rock-salt HfN, at 10 GPa; DFT (LDA); elastic constant C44: 134.9 GPa; Poisson's ratio (Hill average): 0.266; longitudinal speed of sound in a polycrystal: 6.429 km/s; transverse speed of sound in a polycrystal: 3.630 km/s; elastic Debye temperature: 543.8 K [expt.: HfN (Fm-3m) at ambient pressure: Debye temperature 421 K (calorimetric); HfN (cubic, Fm-3m) at ambient pressure: Poisson's ratio 0.25; HfN (rock salt, Fm-3m) at ambient pressure: C44 150 GPa]
MoZr5N6 (space group P-6m2); PET-OMAD-S (machine-learned potential); elastic constant C44: 124.5 GPa; Poisson's ratio (Hill average): 0.276; longitudinal speed of sound in a polycrystal: 7.338 km/s; transverse speed of sound in a polycrystal: 4.083 km/s; elastic Debye temperature: 602.2 K
hexagonal PdAg3 intermetallic (space group P-6m2); CHGNet 0.3.0 (machine-learned potential); elastic constant C44: 16.97 GPa; Poisson's ratio (Hill average): 0.411; longitudinal speed of sound in a polycrystal: 3.454 km/s; transverse speed of sound in a polycrystal: 1.343 km/s; elastic Debye temperature: 175.5 K
CuCaP (space group P-62m); PET-OMAD-S+D3(BJ) (machine-learned potential); elastic constant C44: 80.75 GPa; Poisson's ratio (Hill average): 0.220; longitudinal speed of sound in a polycrystal: 6.289 km/s; transverse speed of sound in a polycrystal: 3.767 km/s; elastic Debye temperature: 493.3 K
ZnHgSe2 (space group P-4m2); DFT (LDA) (remark: doubtful); elastic constant C44: 30.44 GPa; Poisson's ratio (Hill average): 0.358; longitudinal speed of sound in a polycrystal: 3.572 km/s; transverse speed of sound in a polycrystal: 1.679 km/s; elastic Debye temperature: 193.1 K
rhombohedral PbGe2C (space group R3m); MACE-MPA-0 (machine-learned potential); elastic constant C44: 19.17 GPa; Poisson's ratio (Hill average): 0.315; longitudinal speed of sound in a polycrystal: 3.477 km/s; transverse speed of sound in a polycrystal: 1.808 km/s; elastic Debye temperature: 217.9 K
tetragonal LaCoPtSi2 (lanthanum cobalt platinum silicide) (space group I-4m2); PET-OMat-S (machine-learned potential); elastic constant C44: 91.05 GPa
tetragonal ordered CaZr0.5Ti0.5O3 (space group P4/mmm); rigid-ion Morse (force field); elastic constant C44: 79.65 GPa
trigonal Ga3P2Sb (space group P3m1); revPBE+D3(BJ) (remark: doubtful); elastic constant C44: 34.58 GPa; Poisson's ratio (Hill average): 0.285; Vickers hardness (empirical estimate): 5.257 GPa; longitudinal speed of sound in a polycrystal: 4.950 km/s; transverse speed of sound in a polycrystal: 2.713 km/s; elastic Debye temperature: 316.7 K
rhombohedral Na2Zr3Cl8 (sodium zirconium chloride) (space group R3m); PET-MAD-S 1.6 (machine-learned potential); elastic constant C44: 7.48 GPa; Poisson's ratio (Hill average): 0.317; longitudinal speed of sound in a polycrystal: 4.007 km/s; transverse speed of sound in a polycrystal: 2.073 km/s; elastic Debye temperature: 239.9 K
rhombohedral CaPbPt3O8 (calcium lead platinum oxide) (space group R3m); MACE-MPA-0 (machine-learned potential); elastic constant C44: 18.25 GPa; Poisson's ratio (Hill average): 0.376; longitudinal speed of sound in a polycrystal: 4.117 km/s; transverse speed of sound in a polycrystal: 1.836 km/s; elastic Debye temperature: 254.1 K
trigonal AuNiSnBi intermetallic (space group P3m1); MACE-MPA-0 (machine-learned potential); elastic constant C44: 34.57 GPa; Poisson's ratio (Hill average): 0.346; longitudinal speed of sound in a polycrystal: 3.294 km/s; transverse speed of sound in a polycrystal: 1.597 km/s; elastic Debye temperature: 191.2 K